r2SCAN+rVV10 run on Tl2PaI2Br4 (space group C2/m) finished: energy separation to the next valence band of the same spin = 1.85 eV, energy distance to the opposite-spin VBM = 1.85 eV